DFT results

| Crystal | Symmetry | Functional | Remark | Formation energy [eV/atom] |
|---|---|---|---|---|
| RuRhNi | P3m1 | PBE | - | 0.09 |
| IrAg | Cmmm | LDA | doubtful: it includes the strain energy of another functional's geometry | 0.45 |
| TaSi2C3 | P3m1 | TPSS | - | -0.07 |
| Mg7Pr13Fe4 | R3m | PBE | - | 0.03 |